First-principles data

* Sn center in a FER zeosil containing 0 Ge: PBE-D3 BE of H2O 60.3 kJ/mol, mass per unit volume 1.93 g/cm³, PLD 3.9 Å